Computed values

reaction CH$_2$FBr(g) + e⁻ → CH$_2$Br(g) + F⁻(g)
functional: ωB97M-V//ωB97X-D3(BJ)
remark: not checked against measurements
thermodynamic threshold (T = 0 K): 1.36 eV

amorphous Al$_2$O$_3$ surface bearing 7.2 OH per square nanometre, etch step *Al + *OH + HCl(g) → *Al-Cl + H2O(g) (HCl turning OH into H2O), 1.11 nm² surface cell
functional: r2SCAN+rVV10
remark: not checked against measurements; one patch of a glass that a learned potential made; the surface is metastable, as it has a lower form
energy of reaction between the separated reactants and the separated products: -0.45 eV
energy of the adsorbed product state with respect to the separated reactants: -0.84 eV
product desorption energy: 0.39 eV